First-principles data

Ba3Mg7Zn2 [R-3m]; r²SCAN; reflectivity (450 nm): 62 %; reflectivity (550 nm): 62 %; reflectivity (633 nm): 64 %; reflectivity (650 nm): 65 %